PBEsol on HSE06 geometries run on SiO2/Si(001) (model 3), regular Si-Si bond with added H (charge 0; spin moment 1 μB; 0.5 Å into the Si from the interface; nearest its centre are Si at 0.7 Å, O at 1.3 Å and O at 1.9 Å) in a stack (remark: atoms' shifts narrowly missed their lab check; one small model of the interface; the passivant doesn't stay bonded at the defect; the named bond stays whole, and another breaks) finished: defect-induced initial-state Si 2p CLS of a single atom at 4.4 Å from the centre of the defect = 0.00 eV, initial-state contribution to the defect-induced Si 2p binding-energy shift ΔEB, averaged over 2 atoms at a distance of 4.5 Å from the defect center = 0.04 eV, initial-state contribution to the defect-induced O 1s binding-energy shift ΔEB, averaged over 2 atoms at a distance of 5.2 Å from the defect center = 0.01 eV, defect-induced initial-state O 1s CLS of a single atom at 5.4 Å from the centre of the defect = -0.19 eV, defect-induced initial-state Si 2p CLS of a single atom at 6.0 Å from the centre of the defect = 0.12 eV, defect-induced initial-state O 1s CLS of a single atom at 6.2 Å from the centre of the defect = 0.20 eV